Formula & Case & Method & Remark & C_Q(¹¹⁵In) [MHz] \\
\hline
a-InGaZnO$_4$ cooled at a rate of 3 × 10¹² K/s & In atom (bonded to 6 O; 2.61 Å from the defect) at interstitial H (charge +1; as a hydroxyl; nearest metals Zn at 2.4 Å, Zn at 2.5 Å, In at 2.6 Å, Ga at 2.9 Å and In at 3.0 Å) & LAK on r2SCAN geometries & such values missed their lab check, which had only other elements; a learned potential made the glass; includes a lasting rearrangement of the glass & 203 \\